Calculated properties

Formula; Case; Method; Remark; Result
amorphous HfO2 with 6.7 F per nm²; etch step *HfF5 + *O + HF(g) + H2O(g) → *HfF5-F + *O-H + H2O(g) (HF splitting its H-F bond over HfF5 and O, with H2O as the proton's relay), at a site where one Hf atom starts bonded to F at 1.89, F at 2.06, F at 2.09, F at 2.15, F at 2.16, O at 1.96 Å, 1.19 nm² cell; HSE06-D3(BJ)//r2SCAN+rVV10; "not checked against measurements; a barrierless path may exist; a better way to the gas may need less; a higher saddle may lie on the way; a lower path may exist; one patch of a glass that a learned potential made; one site of one small amorphous model; the saddle may be that of another motion; the surface is metastable, as it has a lower form"; highest overall barrier between any state and a later state, with the desorption step counted 1.43 eV
H_i close to the Si(001)–Si3N4 boundary; d = 0.5 Å into Si from interface 1, N-bonded (1) for q = +1, Si-bonded (2) for q = -1; HSE06; "one site in one model; the H stays a proton, with its electrons on the stack's own atoms; this method missed its lab check"; 29Si isotropic hyperfine interaction at the main spin-bearing atom, charge state 0 -293.0 MHz
wz-AlN:Ca,Ti with 16.7% Ca and 16.7% Ti as percentages of all cation sites; (0001) film, +3% biaxial strain, one Al32Ca8Ti8N48 SQS, single-domain; r²SCAN; the same calculation in r2SCAN+rVV10 missed its lab check; effective d33 of a film clamped by its substrate, along the film normal 11.19 pm/V
V_O near the m-ZrO2(001)/a-SiO2 interface; 0.2 Å into the monoclinic ZrO2 from interface 1, total charge +1, reaction: H in the O vacancy → the vacancy + H on a nearby anion; r2SCAN + transition-state theory with a kT/h prefactor; "one path at one site in one model; a route with other bond changes is lower; not checked against measurements"; "log₁₀ of the forward reaction rate (s⁻¹) including zero-point energy at 125 °C -16.9; log₁₀ of the forward reaction rate (s⁻¹) including zero-point energy at 400 °C -4.5; log10 k_−1 (k_−1 in s⁻¹, reverse step, ZPE-corrected) at 125 °C 7.1; log10 k_−1 (k_−1 in s⁻¹, reverse step, ZPE-corrected) at 400 °C 9.7"
AlMe2Cl adsorbed on Si0.5Ge0.5(100)-(2×1), with one H on each dimer atom; not dissociated, surface concentration 0.82E14 cm-2; r2SCAN+rVV10; one random arrangement of the alloy; "total Bader charge summed over the adsorbate atoms, net of nuclear charge 0.00 e; adsorption-induced vacuum level shift 0.16 eV"
amorphous MoO3 with 4.1 OH per nm² (a model of molybdenum's native oxide); "MoO2Cl2 adsorbed on a full inhibitor layer of 3-hexyne (bound by hexyne + H* → C6H11*; 2.7 per nm²), 1.46 nm² cell"; r2SCAN+rVV10; one patch of a glass that a learned potential made; "closest approach of the molecule's Mo to any surface O atom 2.18 Å; height of the precursor's Mo relative to the undisturbed layer's topmost non-H atom -0.7 Å; Bader net charge of the adsorbate -0.12 e"
polar Pca2₁ phase of ZrO2 with 3.12 cat.% Ca and compensating vacancies on 1.56% of O sites; relaxed lattice parameters and positions (zero stress), one Zr31CaO63 SQS, no configurational averaging; LDA; not checked against measurements; "BH 220 GPa; G_VRH 102 GPa"
additional Bi atom in carbon-doped oxide (SiCOH) with one methyl per Si atom; EF at midgap; r2SCAN+rVV10 on r2SCAN geometries; "not checked against measurements; the glass is a bond-switching model"; thermodynamically stable charge state 0.00 e